Calculated properties

| compound | functional | remark | work of separation [J/m²] |
|---|---|---|---|
| C2/m TaSb2(20-1) on P63mc AlN(11-20) | r²SCAN+rVV10 | this method failed a lab check: work of separation | 1.01 |